Simulation summary

## InP (001) 2x2 with H surface termination, reaction P2(g) → P2* (adsorption of a growth species), one H on each dimer, 1.39 nm² cell
HSE06-D3(BJ)//r2SCAN+rVV10 results
remark: its k-points omit Γ, so the gap may be too wide
calculated gap of the thin slab with its surface states (before adsorption): 1.90 eV
highest occupied level of the slab (before adsorption, relative to vacuum): -5.30 eV
lowest unoccupied level of the slab (before adsorption, relative to vacuum): -3.40 eV
calculated gap of the thin slab with its surface states (with the molecule adsorbed): 1.80 eV
highest occupied level of the slab (with the molecule adsorbed, relative to vacuum): -5.44 eV
lowest unoccupied level of the slab (with the molecule adsorbed, relative to vacuum): -3.64 eV

## pyrrole adsorbed on bare W(110), molecular adsorption, coverage 0.88 nm⁻²
r2SCAN+rVV10 results
shortest C_ads–W_surf bond distance: 2.19 Å
shortest N_ads–W_surf bond distance: 2.21 Å
largest change in C-C bond length on adsorption: 0.119 Å
largest C-N bond length change, adsorbed minus free molecule: 0.106 Å
largest N-H bond length change, adsorbed minus free molecule: 0.013 Å